Calculated properties

(11̄0) Ge₄Se₁₄Y₅ surface (P1, triclinic) | r2SCAN+rVV10 (remark: may be polar) | surface energy σ: 0.6 J/m²
(112) AgHgO₄V surface (P2₁/c, monoclinic) | r2SCAN meta-GGA | surface energy σ: 0.5 J/m²
(112) CaGa₂Pd₂ surface (P4/nmm, tetragonal) | r2SCAN meta-GGA | surface energy σ: 1.0 J/m²
(111̄) Al₄Be₂Ga₂O₁₁ surface (C2/c, monoclinic) | r2SCAN meta-GGA | surface energy σ: 1.6 J/m²
(321) Mg₃Ni₂ surface (P4₁32, cubic), non-spin-polarized | r2SCAN meta-GGA | surface energy σ: 1.2 J/m²
(111) Ga₂MgMn surface (P4/mmm, tetragonal) | r2SCAN meta-GGA | surface energy σ: 1.0 J/m²
(111) NO₆Ta₃ surface (Cc, monoclinic) | r2SCAN+rVV10 | surface energy σ: 1.4 J/m²
(001) CsF₄Tl₃ surface (P4/nmm, tetragonal) | r2SCAN+rVV10 | surface energy σ: 0.2 J/m²
(011̄2) CsNO₃ surface (R3̄c, rhombohedral) | r2SCAN+rVV10 | surface energy σ: 0.1 J/m²
(130) AgF₂HI₂K₂ surface (C222₁, orthorhombic) | r2SCAN+rVV10 | surface energy σ: 0.3 J/m²
(202̄1) Co₃GaTa₂ surface (P6₃/mmc, hexagonal) | r2SCAN meta-GGA | surface energy σ: 2.6 J/m²
(101̄3) N₂ScTi₃ surface (P6₃/mmc, hexagonal) | r2SCAN meta-GGA | surface energy σ: 2.1 J/m²
(123̄2) Ba₃O₆U surface (R3̄, rhombohedral) | r2SCAN+rVV10 | surface energy σ: 0.9 J/m²
(101̄) Hf₅MgN₆ surface (C2/m, monoclinic) | r2SCAN meta-GGA | surface energy σ: 1.6 J/m²
(102) PtRu surface (P4/nmm, tetragonal) | r2SCAN meta-GGA | surface energy σ: 2.2 J/m²
TaPt2 (Pnma), (100) surface | r2SCAN meta-GGA | surface energy σ: 2.2 J/m²
(001) ClCrI surface (Pmmn, orthorhombic) | r2SCAN+rVV10 | surface energy σ: 0.1 J/m²
(120) Mg₇O₄₀RhSn₁₅Tl surface (Pm, monoclinic) | r2SCAN meta-GGA | surface energy σ: 0.9 J/m²
Mg11HfBeSi11As24 (P1), (12-2) surface | r2SCAN meta-GGA | surface energy σ: 0.8 J/m²
NaAlGe2P4 (Pc), (100) surface | r2SCAN meta-GGA (remark: may be polar) | surface energy σ: 0.6 J/m²
(011) Al₂Se₃ surface (Imm2, orthorhombic) | r2SCAN meta-GGA | surface energy σ: 0.5 J/m²
FeSb8(BF4)7F36 (Pm), (011) surface | r2SCAN+rVV10 (remark: perhaps lowered by a distortion) | surface energy σ: 0.1 J/m²
(210) Dy₃Ge₁₃Rh₄ surface (Pm3̄n, cubic) | r2SCAN meta-GGA | surface energy σ: 1.0 J/m²
(120) MgO₄SiZn surface (Pnma, orthorhombic) | r2SCAN meta-GGA | surface energy σ: 1.3 J/m²